Simulation summary

A freestanding sheet of MoReS4 (+2% biaxial strain in its plane) was studied in DFT-LDA (remark: without LO-TO splitting), where its ω_max(Γ) equals 423 1/cm.
Within r2SCAN+rVV10, WVSi2 in Pmm2 (+3.6% biaxial strain in the (010) plane, other dimensions held) is found to have a density of states within about 0.2 eV of the Fermi energy of 0.543 states/eV per atom, a mean carrier speed at the Fermi energy of 3.771 10⁵ m/s, an E_strained − E_unstrained of 38.99 meV atom⁻¹ and a ⟨σ∥⟩ (tension positive) of 11.62 GPa.
SnSi4C3Ge2 in No. 156 (at 2.5 GPa) was studied in DFT (PBEsol), where its calculated E_gap equals 0.0 eV.
Within WC, ScInN2 in No. 166 is found to have a calculated minimum vertical band gap of 2.286 eV.